Simulation summary

| compound | symmetry | theory | remark | formation energy [eV atom⁻¹] |
|---|---|---|---|---|
| Ti$_2$GaSb$_3$ | P-4m2, tetragonal | OFR2 | - | -0.42 |
| MgZn3Ge4As8 | P1 | PET-OMat-S (machine-learned potential) | - | -0.17 |
| Zr$_2$HfIn$_3$ | P4/mmm, tetragonal | WC | - | -0.32 |
| KLaTi2O6 | Imm2 | r2SCAN | - | -3.31 |
| LaIr$_3$Pt$_2$ | P6/mmm, hexagonal | HSE06 | doubtful: it includes the strain energy of another functional's geometry | -0.57 |
| Pd$_2$AsTe | P-6m2, hexagonal | MACE-MPA-0 (machine-learned potential) | - | -0.31 |
| Be$_3$Hg$_3$S$_4$Se$_2$ | P3m1, trigonal | vdW-DF3-opt2 | - | -0.50 |
| BiSb$_3$STe$_5$ | R3m, rhombohedral | HSE06 | doubtful: it includes the strain energy of another functional's geometry | -0.14 |
| KRbMgZn$_2$Se$_4$ | Cm, monoclinic | SevenNet-l3i5 (machine-learned potential) | - | -1.03 |
| In$_2$ZnHfN$_4$ | Pm, monoclinic | WC | doubtful: it includes the strain energy of another functional's geometry | -0.47 |
| In5GaAs6 | P-4m2 | r2SCAN | - | -0.39 |
| LaLuV$_2$O$_8$ | I-4m2, tetragonal | r2SCAN | - | -3.24 |
| Mg2PbSiP4 | I-4 | PBEsol | - | -0.25 |
| Fe$_2$CoNi$_3$ | P2/m, monoclinic | PET-OMat-S (machine-learned potential) | - | -0.05 |
| In2GaAlAs4 | P-4m2 | LDA | - | -0.28 |
| LaLuY$_2$O$_6$ | Pm, monoclinic | GAM | - | -3.04 |